PET-MAD-S 1.6 (machine-learned potential) run on tetragonal In1 N4 Sc2 Y1 (#139) finished: compression modulus = 181 GPa
DFT-PBEsol run on trigonal Cd2 Hg1 Se1 Te2 (#156) finished: compression modulus = 44 GPa
PET-MAD-S 1.6 (machine-learned potential) run on cubic Br3 Cs1 Sc1 (#221) finished: compression modulus = 30 GPa
DFT-PBE run on monoclinic Ge2 Ir1 Ni1 Pd2 (#11) finished: compression modulus = 163 GPa
EAM (force field) run on cubic Au1 W1 (#221) (remark: doubtful: the cell is unstable against strain in DFT) finished: compression modulus = 297 GPa
DFT-PBEsol run on LiCuAl10O16 (P2/m) finished: compression modulus = 209 GPa
PET-OMAD-S (machine-learned potential) run on hexagonal Al1 C2 W3 (#194) finished: compression modulus = 236 GPa
rigid-ion Morse (force field) run on tetragonal Ge1 Mg4 O8 Zr1 (#82) finished: compression modulus = 55 GPa
DFT-PBE run on cubic ordered Mg0.75Zn0.25Se (#221) finished: compression modulus = 63 GPa
PET-OMAD-S+D3(BJ) (machine-learned potential) run on Sc2InAlGaN5 (Cm) finished: compression modulus = 204 GPa
WC run on metallic silver finished: compression modulus = 122 GPa [lab value: bulk modulus = 103.6 GPa]
GFN1-xTB (tight binding) run on monoclinic Al3 As1 Ga3 P5 (#8) finished: compression modulus = 62 GPa
DFT-PBE run on monoclinic Al2 As3 Bi1 Ga2 (#6) finished: compression modulus = 55 GPa
PET-OMAD-S (machine-learned potential) run on monoclinic ordered Al0.5Ga1.5O3 (#8) finished: compression modulus = 171 GPa
DFT-PBEsol run on tetragonal As2 Ga2 In1 P1 (#119) finished: compression modulus = 68 GPa
PET-OMat-S (machine-learned potential) run on orthorhombic Se4 Sn1 Ti1 (#74) finished: compression modulus = 32 GPa
GFN1-xTB (tight binding) run on B2PN (Cm) finished: compression modulus = 240 GPa
MACE-MPA-0+D3(BJ) (machine-learned potential) run on rhombohedral ordered InTe0.5Se0.5 (#160) finished: compression modulus = 21 GPa
PET-OMat-S+D3(BJ) (machine-learned potential) run on CaMoO4 (I41/a) finished: compression modulus = 80 GPa [lab value: bulk modulus = 83 GPa]
PET-OMAD-S (machine-learned potential) run on orthorhombic ordered Hf0.5Zr0.5N (#59) finished: compression modulus = 235 GPa
MACE-MPA-0 (machine-learned potential) run on hexagonal Co3 Ge1 Si2 Ti3 (#174) finished: compression modulus = 186 GPa
r2SCAN+D3(BJ) run on rhombohedral As1 P1 (#160) finished: compression modulus = 56 GPa
DFT-r2SCAN run on cubic Au4 Ge1 Sc4 Sn3 (#215) finished: compression modulus = 102 GPa
MACE-MPA-0 (machine-learned potential) run on rhombohedral Cr2 N5 Ti3 (#166) (remark: not the ground state) finished: compression modulus = 225 GPa
PET-OMAD-S (machine-learned potential) run on monoclinic As3 Ga1 In5 P3 (#8) finished: compression modulus = 60 GPa
PET-OMat-S (machine-learned potential) run on TiRe2 (P63/mmc) finished: compression modulus = 259 GPa
DFT (LDA) run on trigonal Ni1 Sn2 Zn1 (#164) finished: compression modulus = 96 GPa
SevenNet-0 (machine-learned potential) run on CdAl2O4 (Cmcm) finished: compression modulus = 182 GPa
MACE-MPA-0 (machine-learned potential) run on rhombohedral N6 Nb5 Ta1 (#155) finished: compression modulus = 406 GPa
MACE-MPA-0 (machine-learned potential) run on tetragonal ordered Zn0.5Cd0.5O (#123) finished: compression modulus = 146 GPa
SevenNet-0 (machine-learned potential) run on rhombohedral Al1 O6 Ti3 (#146) finished: compression modulus = 190 GPa
EAM (force field) run on monoclinic Al5 Cu4 Fe1 (#12) (remark: doubtful: it relaxed to a cell whose proportions differ from the given one's by over 8%) finished: compression modulus = 68 GPa